First-principles data

MACE-MPA-0 (machine-learned potential) gives Sr2GeO2S2 (C2/m) a volume of 18.7 Å³/atom.